{"compound": "BiSc3Te2", "space_group": "R-3m", "method": "DFT (r2SCAN)", "surface energy of the lowest termination of the easiest face [J/m²]": 0.52, "work function of the lowest termination of the easiest face [eV]": 3.88}
{"compound": "GaSn2Bi", "space_group": "I-42d", "method": "r2SCAN+rVV10, quasi-harmonic to first order", "mean linear thermal expansion at 300 K by r2SCAN [10⁻⁶/K]": 6.0, "mean linear thermal expansion from 300 to 1000 K by r2SCAN [10⁻⁶/K]": 6.4, "mean Grüneisen parameter at 300 K by r2SCAN": 0.65, "thermal pressure coefficient at 300 K by r2SCAN [MPa/K]": 0.78}
{"compound": "MnV6Si", "space_group": "Pm-3", "method": "DFT (r2SCAN)", "elongation of the equilibrium shape": 1, "flatness of the equilibrium shape": 1, "share of the equilibrium shape on its main form of face [%]": 45, "mean surface energy of the equilibrium shape [J/m²]": 2.664, "formation energy of a 5 nm particle [eV per atom]": -0.027, "sphericity of the equilibrium shape": 0.98}
{"compound": "Nb5TiC4(001)", "space_group": "C2/m", "method": "DFT (r2SCAN)", "work function [eV]": 3.26}